Simulation summary

Calculations on PbB4O7 in Pmn21 with r2SCAN meta-GGA yield a mean electron effective mass of 0.66 electron masses.
Calculations on IrSnSe in No. 61 with r2SCAN, over all directions yield a mean electron effective mass of 2.19 electron masses.